DFT results

At the r2SCAN meta-GGA level, CoSnPb [P4/mbm] (1 + 1 superlattice) shows a near-Fermi-level density of states (DOS, window half-width ≈ 0.4 eV) of 0.695 states/eV per atom.